- HfBeB (I41md): r2SCAN volumetric mass density 9.77 g/cm3, energy above the convex hull of competing phases 14 meV atom⁻¹, E_coh per atom 6.09 eV per atom, total DOS at the Fermi energy 0.36 per eV per atom
- antiperovskite CoNi3N: r2SCAN, from the Fermi surface average Drude plasma frequency 4.06 eV